[GGA-PBEsol] Ti2VGe2 (P4/mbm), (101) surface plane, 10.8 Å film: N(E) within ~0.2 eV of EF = 0.773 states/eV per atom
[HSE] SrNi2Si2N (I4/mmm), (100) surface plane, 3.8 Å film: N(E) within ~0.2 eV of EF = 0.394 states/eV per atom
[HSE12] RbSmSe2 (R-3m): N(E) within ~0.2 eV of EF = 0.536 states/eV per atom, degree of spin polarisation around EF = 99.93 %, maximum spin magnetic moment on a single atom = 5.378 μB
[r²SCAN] CoNi4Si10 (I4/m), (101) surface plane, 9.1 Å film: N(E) within ~0.2 eV of EF = 0.336 states/eV per atom
[r²SCAN] ordered Sr3In0.5Al0.5 (I4/mmm), (100) surface plane, 11.4 Å film: N(E) within ~0.2 eV of EF = 0.907 states/eV per atom
[mBEEF] CoNi5 (P2/m), (001) surface, 18.0 Å film: N(E) within ~0.2 eV of EF = 0.661 states/eV per atom, degree of spin polarisation around EF = -54.98 %, maximum spin magnetic moment on a single atom = 1.816 μB
[TASK] Zr5Te4 (I4/m), (001) surface plane, 7.6 Å film: N(E) within ~0.2 eV of EF = 0.739 states/eV per atom
[r²SCAN] MgZrPtAg (F-43m), (110) surface plane, 7.0 Å film: N(E) within ~0.2 eV of EF = 0.664 states/eV per atom
[HSE] Sc4PdIn3, (110) film, about 9 Å thick (on the ordered crystal's own axes), with Ga for the outermost In: N(E) within ~0.2 eV of EF = 0.455 states/eV per atom
[r²SCAN] La2Sb (P4/nmm), (101) surface plane, 16.4 Å film: N(E) within ~0.2 eV of EF = 1.185 states/eV per atom
[GGA-PBEsol] Cr3N (P6_322): N(E) within ~0.2 eV of EF = 0.934 states/eV per atom
[HSE] In2TeSe (R-3m), (11-20) surface, 6.4 Å film: N(E) within ~0.2 eV of EF = 0.281 states/eV per atom
[GGA-PBEsol] Ti3RhZn2 (P4mm), (110) surface, 6.6 Å film: N(E) within ~0.2 eV of EF = 1.232 states/eV per atom
[r2SCAN+SOC] LaIrAs2 (R-3m), (11-20) surface plane, 10.2 Å film: N(E) within ~0.2 eV of EF = 0.410 states/eV per atom
[HSE] Ba2AuCu (Amm2), (010) surface plane, 11.3 Å film (remark: doubtful): N(E) within ~0.2 eV of EF = 0.700 states/eV per atom
[r²SCAN] Cr2Rh3Zn (P4/mmm): N(E) within ~0.2 eV of EF = 0.791 states/eV per atom, degree of spin polarisation around EF = 65.79 %, polycrystalline shear modulus in the Voigt-Reuss-Hill approximation = 71.75 GPa, isotropic Young's modulus in the Voigt–Reuss–Hill (VRH) scheme = 191.6 GPa, C11 = 230.4 GPa, C12 = 170.9 GPa
[DFT-LDA] Ti2AlO5 (Cmcm), (001) surface plane, 19.3 Å film: N(E) within ~0.2 eV of EF = 0.530 states/eV per atom
[SCAN+rVV10] Ir4Cu (I4/m): N(E) within ~0.2 eV of EF = 0.812 states/eV per atom
[r²SCAN] Sc5SeS5 (C2/m), (100) surface plane, 10.9 Å film: N(E) within ~0.2 eV of EF = 0.379 states/eV per atom
[r²SCAN] Mn5Si (P4/mmm), (110) surface plane, 5.8 Å film: N(E) within ~0.2 eV of EF = 0.615 states/eV per atom, degree of spin polarisation around EF = -41.84 %, maximum spin magnetic moment on a single atom = 4.052 μB
[HSE] Cs2AgF4 (I4/mmm): N(E) within ~0.2 eV of EF = 0.378 states/eV per atom
[HSE03] WAl (Fd-3m): N(E) within ~0.2 eV of EF = 0.170 states/eV per atom, mean Fermi speed = 5.405 10⁵ m/s
[MGGAC] ordered Ga0.4Al0.6 (R-3m), (10-11) surface plane, 10.0 Å film: N(E) within ~0.2 eV of EF = 0.377 states/eV per atom
[MS1] Ni2SnSb (Pmmn), (100) surface plane, 11.9 Å film: N(E) within ~0.2 eV of EF = 0.560 states/eV per atom